Simulation summary

1. CH3N(C)CH2 adsorbed on the Ru(0001) surface: rev-vdW-DF2 net Bader charge on the adsorbate -0.58 e, work function change on adsorption (one adsorbate per 1.02 nm²) -0.79 eV, highest harmonic wavenumber of the adsorbate 3043 cm-1
2. COH adsorbed on Mo(110): rev-vdW-DF2 net Bader charge on the adsorbate -0.82 e, work function change on adsorption (one adsorbate per 1.12 nm²) -0.10 eV, highest harmonic wavenumber of the adsorbate 3542 cm-1
3. dried amorphous SiO2 with strained, exposed Si sites, 1.4 free OH/nm² and adsorbed SiH2I2, not dissociated, surface concentration 0.69E14 cm-2: r²SCAN+rVV10 (remark: one small patch, and a learned potential made the glass; the surface is metastable, as it has a lower form; at best metastable, as a reacted form is lower in r2SCAN+rVV10) net Bader charge on the adsorbate 0.07 e, vacuum level shift on adsorption 0.06 eV